Calculated properties

compound, symmetry, system, method, remark, substitution energy [eV]
ZrCo2BSi, I4mm, "aluminum at the boron position, sublattice concentration 1/5", GAM, doubtful: it includes the strain energy of another functional's geometry, 1.6